First-principles data

Calculations on a Cu/Ge(001) stack with r²SCAN yield a specific interface energy γi of 1.17 J m⁻².
With r²SCAN+rVV10 with HSE06 band edges, we obtain for I-42d CuGaSe2(110) on Pm-3m SrTiO3(110) a barrier height for holes going from CuGaSe2 to SrTiO3 of 2.69 eV and a barrier height for electrons going from SrTiO3 to CuGaSe2 of 0.716 eV.
Calculations on Fddd Sc2S3(001) on P63/mmc MoTe2(0001) with r²SCAN+rVV10 yield a work of interfacial separation of 0.362 J m⁻², a shortest film–substrate distance of 3.30 Å and an interface dipole (ID) of 0.386 eV.
Calculations on P63/mmc Tm(0001) on Pnma Ca3SiO(110) with r²SCAN+rVV10 with HSE06 band edges (remark: this method failed a lab check: a barrier's change between two metals on one substrate; 4f levels left out) yield an electron Schottky barrier of 0.885 eV and a hole Schottky barrier of -0.331 eV.
With r²SCAN, we obtain for HfSiO4 (hafnium(IV) silicate) (I41/amd) a ρ of 6.95 g/cm3, an energy above the lowest-energy combination of other phases of -40 meV per atom and an E_coh of 7.18 eV/atom. In experiments on it, the density is 6.97 g/cm³ (hafnon, calculated from X-ray cell, synthetic).
With r²SCAN, we obtain for Mo3Ba on amorphous Al2O3 (remark: a learned potential made the glass; this method failed a lab check: effective work function on HfO₂) a metal gate effective work function of 3.40 eV.
Calculations on a hexagonal Hf(0001) contact on hexagonal Sc2O2S(0001) with r²SCAN+rVV10 with HSE06 band edges (remark: this method failed a lab check: a barrier's change between two metals on one substrate) yield an electron Schottky barrier of 0.415 eV and a hole Schottky barrier of 2.83 eV.
Calculations on Al1 Fe2 Tm6 (Immm) with r²SCAN yield a B0 of 60 GPa.
With r²SCAN+rVV10 with HSE06 band edges, we obtain for a tetragonal ThOS(001)/cubic SrTiO3(100) junction, coincidence cell 2 a barrier height for holes going from ThOS to SrTiO3 of 0.962 eV and a barrier height for electrons going from SrTiO3 to ThOS of -0.526 eV.
Calculations on Sc2Pd3 (Cmcm) with r²SCAN yield a modulus of rigidity (G) of 28 GPa and a Young's modulus of elasticity of 78 GPa.
Calculations on cubic CdTe(110) with a hexagonal Ru(0001) overlayer with r²SCAN+rVV10 (remark: this method failed a lab check: work of separation) yield a work of interfacial separation of 1.69 J m⁻².
With r²SCAN+rVV10, we obtain for Ga2 In1 N3 (Cmc21) an enthalpy of formation of -0.5 eV/atom.